Calculations on C on As's site in zinc-blende AlAs (F-43m) (charge -1, Td symmetry, local vibrational mode: the 3rd highest of 4, mostly of atoms other than the defect's C, degenerate, in a phonon gap) with RPBE at r²SCAN's lattice (remark: its lab check passed, but had no case like this) yield a harmonic wavenumber for a supercell of 64 lattice sites with single-k-point sampling of 291 1/cm.
Calculations on a gain peak (mostly the O-H stretch of OH bonded to Hf) in the infrared difference spectrum (after less before, reacting groups only, field normal to the surface, 20 cm-1 line width) of the step (O)2HfCl2* + H2O → (O)2HfCl(OH)* + HCl (earlier: HfCl4 binds at O-H and loses Cl as HCl, then the grafted group loses Cl as HCl to another O-H) on SiO2 (amorphous, surface OH: 4.1 nm⁻²) (1.5 nm² supercell) with r²SCAN+rVV10 (remark: such values missed their lab check in r2SCAN+rVV10; one small patch, and a learned potential made the glass; the product may have lower forms) yield a vibrational frequency in the harmonic approximation of 3880 1/cm.
Calculations on the band of the antisymmetric C-H stretch of CH3 bonded to N (the higher in wavenumber of 2 such; 3 modes per cell) at the reacting site after the step C-H* + Hf(NMe2)4 → C-Hf(NMe2)3* + HNMe2 on H-terminated diamond(111) (one H per surface C atom) (0.9 nm² supercell) with rev-vdW-DF2 (remark: the product may have lower forms) yield a harmonic vibrational frequency (intensity-weighted average) of 2978 1/cm.
Calculations on the band of the rock of CH3 bonded to N (mixed with the antisymmetric deformation of CH3 bonded to N; the highest in wavenumber of 3 such; one mode per cell) at the reacting site after the step N-H* + Mo(NtBu)2(NMe2)2 → N-Mo(NtBu)2(NMe2)* + HNMe2 on β-Si3N4(0001) (NH2: 6.0 nm⁻², NH: 6.0 nm⁻²) (1.5 nm² supercell) with r²SCAN+rVV10 (remark: such values missed their lab check in r2SCAN+rVV10; the product may have lower forms) yield a vibrational frequency in the harmonic approximation of 1263 1/cm.
Calculations on the band of the O-H stretch of OH bonded to Ga (one mode per cell) at the reacting site before the step O-SiH2(NEt2)* + H2O → O-SiH2(OH)* + HNEt2 (earlier: SiH2(NEt2)2 binds at O-H and loses NEt2 as HNEt2) on amorphous InGaZnO4 with 6.9 OH per nm² (1.2 nm² cell) with DFT-PBEsol (remark: such values missed their lab check in r2SCAN+rVV10; one small patch, and a learned potential made the glass) yield a vibrational frequency in the harmonic approximation of 3701 1/cm.
With r²SCAN+rVV10, we obtain for the band of the Si-H stretch of SiH bonded to three Si (one mode per cell) beside the reacting site before the step SnH4(g) → SnH3* + H* (at two bonded surface atoms (bare Si and bare Si)) on otherwise H-covered Si(110) (1.3 nm² cell) a vibrational frequency in the harmonic approximation of 2140 1/cm, an anharmonic vibrational frequency in the Morse approximation of 2059 1/cm and a harmonic frequency with H replaced by D of 1539 1/cm.
Calculations on the band of the Al-O stretch of OH bonded to two Al (mixed with the Al-O stretch of OH bonded to two Al and Ru; one mode per cell) at the reacting site after the step O-H* + Ru(EtCp)2 → O-Ru(EtCp)* + EtCpH on hydroxylated α-Al2O3(0001), with 15.3 bridging OH per nm² (1.4 nm² cell) with r²SCAN+rVV10 (remark: such values missed their lab check in r2SCAN+rVV10; the product may have lower forms; less sure, as it couples to atoms that were held) yield a vibrational frequency in the harmonic approximation of 626 1/cm.
With r²SCAN+rVV10, we obtain for the band of the umbrella of CH3 bonded to O (one mode per cell) at the reacting site before the step OMe* → O* + CH3* (earlier: OMe is adsorbed alone) on bare Ru(0001) (1.0 nm² cell) (remark: such values missed their lab check in r2SCAN+rVV10) a vibrational frequency in the harmonic approximation of 1441 1/cm and a harmonic frequency with H replaced by D of 1085 1/cm.
Calculations on the C_{Si}–Mg_{Si} complex in 4H-SiC (P63mc) (4H polytype, charge +1, Cs symmetry, local vibrational mode: the 3rd highest of 4, mostly of atoms other than the defect's C, in a phonon gap) with RPBE at r²SCAN's lattice (remark: its lab check passed, but had no case like this; the ground state's spin is unsure) yield a vibrational frequency in the harmonic approximation of 676 1/cm.
With RPBE at r²SCAN's lattice, we obtain for the N_{O}–H_{i} complex in rutile GeO2 (P42/mnm) (charge +1, Cs symmetry, local vibrational mode: the highest of 3, mainly a stretch of O-H) (remark: rough, as the stretch pulls hard on its neighbours) a vibrational frequency in the harmonic approximation of 3150 1/cm.
Calculations on the band of the Hf-N stretch of N bonded to two C and Hf (mixed with the torsion of CH3 bonded to N; one mode per cell) at the reacting site after the step SiMe2(NMe2)2 → SiMe2(NMe2)* + NMe2* on bare monoclinic HfO2 (-111) slab (1.3 nm² supercell) with r²SCAN+rVV10 (remark: such values missed their lab check in r2SCAN+rVV10; the product may have lower forms; less sure, as it couples to atoms that were held) yield a vibrational frequency in the harmonic approximation of 313 1/cm and a harmonic frequency with H replaced by D of 280 1/cm.
With HSE06 at r²SCAN's lattice, we obtain for N on Se's site next to a vacancy of Zn in zinc-blende ZnSe (F-43m) (charge -2, C3v symmetry, local vibrational mode: the 2nd highest of 2) a harmonic wavenumber for a supercell of 64 lattice sites with single-k-point sampling of 311 1/cm.
With DFT-PBEsol, we obtain for the band of the Mo-O stretch of O bonded to Mo (one mode per cell) at the reacting site after the step MoO2Cl* → MoO2* + Cl* (earlier: MoO2Cl2 dissociates at its bond to Cl) on bare buckled-dimer Ge(100)-p(2×2) surface (1.3 nm² supercell) (remark: the product may have lower forms) a vibrational frequency in the harmonic approximation of 945 1/cm.
Calculations on the Mo_{W}–H_{i} complex in 2H-WS2 (2H polytype, at the measured lattice, charge -1, Cs symmetry, local vibrational mode: the highest of 4, mainly a stretch of S-H) with DFT (r2SCAN) (remark: rough, as the stretch pulls hard on its neighbours) yield a vibrational frequency in the harmonic approximation of 1708 1/cm, a harmonic frequency with the defect's H replaced by D of 1221 1/cm and a harmonic frequency with ³⁴S substituted for ³²S at a site 1.45 Å from the defect's H of 1707 1/cm.
Calculations on a vacancy of O next to interstitial H in ZrSiO4 (I41/amd) (charge -3, C1 symmetry, local vibrational mode: the highest of 3, mainly a stretch of Zr-H) with RPBE at r²SCAN's lattice yield a vibrational frequency in the harmonic approximation of 1611 1/cm.
Calculations on the v_{O}–H_{i} complex in hexagonal La2O3 (P-3m1) (charge +1, at a 6-fold site of O, D3d symmetry, local vibrational mode: the 2nd highest of 2, 2-fold degenerate) with PBEsol at r²SCAN's lattice (remark: the H fills the vacancy) yield a harmonic wavenumber for a supercell of 70 lattice sites with single-k-point sampling of 676 1/cm.